Simulation summary

Task: estimate the PBEsol result for CsTlRuCl6 [F-43m].
Answer: atomic volume 26.5 A^3/atom

Task: estimate the MACE-MPA-0 (machine-learned potential) result for MnIrCoGe [F4̄3m, no. 216].
Answer: atomic volume 13.2 A^3/atom

Task: estimate the HSE06 result for La₄BiTe₃ [Cmmm, no. 65].
Answer: atomic volume 34.3 A^3/atom

Q: What does r²SCAN give for InGa₆P₃As₄ [R3m, no. 160]?
A: The atomic volume is 22.4 A^3/atom.

Task: estimate the rVV10 result for CSe₂ (carbon diselenide) [P4₂/mnm, no. 136] (initial structure: P41212).
Answer: atomic volume 29.4 A^3/atom

Task: estimate the r²SCAN result for Ba₂InSnAs [P2₁/m, no. 11].
Answer: atomic volume 35.4 A^3/atom

Q: What does r²SCAN give for Ta₃Nb₂VAs₃P₃ [C2, no. 5] (ε_[001] = +3%, uniaxial)?
A: The atomic volume is 16.5 A^3/atom.

Q: What does HSE06 give for La₂TaNbO₈ [C2, no. 5]?
A: The atomic volume is 13.8 A^3/atom.

Q: What does r²SCAN give for Cu₂MoO₄ [Fd3̄m, no. 227]?
A: The atomic volume is 11.3 A^3/atom.

Task: estimate the PET-OMAD-S (machine-learned potential) result for Mg₂Pb₃S₃Se₂ [Imm2, no. 44] ((001) in-plane biaxial strain of -1%).
Answer: atomic volume 23.4 A^3/atom

Q: What does PBEsol give for UPdSb₂ [P4/nmm, no. 129]?
A: The atomic volume is 21.8 A^3/atom.

Q: What does PBEsol give for SrLa₂Al₂Ge₄ [P1, no. 1] (chemically ordered, P1)?
A: The atomic volume is 22.9 A^3/atom.